Computed values

HSE06 predicts that a beryllium interstitial defect (Be_i) in diamond cubic silicon (charge +1, spin 1/2, about D3d symmetry, nucleus: Si with 1 Be at 2.30 Å and 4 Si at 2.35 to 2.43 Å, 2.3 Å from the atom with the most spin, mean of 6 alike) (remark: the isotropic part lacks core polarization) has a weakest principal silicon-29 hyperfine coupling of 5.20 MHz, a ²⁹Si principal hyperfine coupling constant (intermediate in magnitude) of 9.10 MHz and a ²⁹Si principal hyperfine coupling constant of largest magnitude of 9.50 MHz.